Simulation summary

NbTaScO6 [No. 102] / r2SCAN and HSE06 / ε_inf 5.00 / ionic dielectric constant ε_ion 50.6 / n 2.24 / refractive index anisotropy (Δn) 0.121 / below-gap reflectance 0.146 / electronic polarizability volume 14.6 Å³ per formula unit
WCu2Te4 [No. 111] / r2SCAN+rVV10 / mean vibrational wavenumber of the Cu sublattice 150 cm^-1 / mean vibrational wavenumber of the W sublattice 156 cm^-1 / mean vibrational wavenumber of the Te sublattice 116 cm^-1
SrPd2Ga5 [Immm] / r2SCAN / electrical resistivity at 300 K 24.0 μΩ·cm
Na2Se2 [No. 194] / r2SCAN+rVV10 / atomic volume 24.7 Å^3/atom
CsYB4H16 [No. 88] / HSE06 / ε_inf 2.34 / n 1.53 / refractive index anisotropy (Δn) 0.007 / below-gap reflectance 0.044 / electronic polarizability volume 19.7 Å³ per formula unit
BaSr3Sb2O [I4mm], holes / r2SCAN+SOC (remark: The undoped crystal's own electrons and holes change the coefficient by 10 μV/K or more up to 10¹⁸ per cm³ at 900 K, and the second set's often at heavier doping and lower temperature too. Those values hang on the gap, and on giving electrons and holes the same relaxation time. r2SCAN usually makes a gap too narrow. HSE06 gives these bands a gap of 1.13 eV) / thermoelectric power (TEP) at 300 K with doping of 1e+18 per cubic centimetre 416 uV/K / thermoelectric power (TEP) at 300 K with doping of 1e+19 per cubic centimetre 226 uV/K / thermoelectric power (TEP) at 300 K with doping of 1e+20 per cubic centimetre 70 uV/K / thermoelectric power (TEP) at 300 K with doping of 1e+21 per cubic centimetre 24 uV/K
CuPt-ordered AlGaAs2 / r2SCAN / max. EO coefficient r_ij 2.11 pm/V / max. electro-optic FOM (n³r) 65.1 pm/V / max. EO figure of merit n³r/ε_r (ε_r parallel to the field) 5.51 pm/V
Te3Se4 [No. 12] / r2SCAN+SOC (remark: The undoped crystal's own electrons and holes change the coefficient by 10 μV/K or more up to 10²¹ per cm³ at 300 K, up to 10²¹ at 600 K and up to 10²¹ at 900 K, and the second set's often at heavier doping and lower temperature too. Those values, of which some even have their sign reversed, hang on the overlap, and on giving electrons and holes the same relaxation time. r2SCAN can close a real gap. HSE06 gives these bands no gap) / intrinsic carrier density at 300 K 1e+21 cm⁻³ / intrinsic carrier density at 600 K 1.1e+21 cm⁻³ / intrinsic carrier density at 900 K 1.1e+21 cm⁻³
α-SrSiO3, holes in the valence band / r2SCAN+SOC (remark: The holes are so heavy that they may hop rather than move in bands, which the calculation assumes) / thermoelectric power (TEP) at 600 K with doping of 1e+18 per cubic centimetre 811 uV/K / thermoelectric power (TEP) at 600 K with doping of 1e+19 per cubic centimetre 613 uV/K / thermoelectric power (TEP) at 600 K with doping of 1e+20 per cubic centimetre 415 uV/K / thermoelectric power (TEP) at 600 K with doping of 1e+21 per cubic centimetre 216 uV/K
PbFCl-type SrClF, holes in the valence band / HSE06+SOC / maximum S²σ/τ at 300 K 10 ×10¹⁰ W/(m K² s) / maximum S²σ/τ at 600 K 22 ×10¹⁰ W/(m K² s) / maximum S²σ/τ at 900 K 26 ×10¹⁰ W/(m K² s)
Ag2MgSnSe4 [I-4] / r2SCAN+rVV10 and r2SCAN (remark: signs depend on the cell's orientation) / piezoelectric constant e14 0.33 C/m2 / piezoelectric constant e15 -0.03 C/m2 / piezoelectric constant e31 -0.01 C/m2 / piezoelectric constant e36 0.19 C/m2
wurtzite CuI [No. 186] / r2SCAN and r2SCAN+rVV10 / frequency of the highest polar LO mode 156 cm^-1 [expt.: CuI (F-43m): zone-centre LO phonon = 18.6 meV]
wurtzite InP [No. 186], free carriers (electrons) / PBEsol on HSE06 bands+SOC / phonon cutoff energy 42 meV
SrAs2O6 [No. 162] / r2SCAN / main Raman peak position 746 cm^-1 / integrated intensity of the strongest Raman line as a percentage of the total 81 / Raman scattering efficiency S of the strongest mode 210 ×10⁻⁹ per cm per sr / differential Raman cross section per unit volume summed over all lines 260 ×10⁻⁹ per cm per sr / average ion-clamped dielectric constant 3.26
Sr3P2 [No. 122] / r2SCAN+rVV10 / mean Sr on-site force constant 72 N/m / mean P on-site force constant 79 N/m
TbNiSO7H3 [No. 19] / r2SCAN+U and HSE06 / elastic constant C11 126 GPa / elastic constant C12 39.3 GPa / elastic constant C13 20.4 GPa / elastic constant C22 139 GPa / elastic constant C23 22.6 GPa / elastic constant C33 62.0 GPa